DFT results

Calculations on Ba2HfTiO6 (space group Fm-3m) with r2SCAN yield a crystal density of 7.29 g/cm3, an energy relative to the most stable decomposition products of 5 meV/atom and a cohesive energy of 6.74 eV per atom.

Calculations on K2TlW2Mo2O12 (space group P-4m2) with r2SCAN yield a crystal density of 7.20 g/cm3, an energy relative to the most stable decomposition products of 69 meV/atom, a cohesive energy of 5.55 eV per atom and a density of states at the Fermi level of 0.20 per eV per atom.

With r2SCAN, we obtain for KSbS2 (space group C2/c) a crystal density of 3.13 g/cm3 and a cohesive energy of 3.20 eV per atom. Experiment gives KSbS2 (C2/c) a density of 3.19 g/cm³ (direct density measurement).

Calculations on CrMoSe2S2 (space group P-6m2) with r2SCAN+rVV10 yield a crystal density of 5.38 g/cm3, an energy relative to the most stable decomposition products of 92 meV/atom and a cohesive energy of 4.29 eV per atom.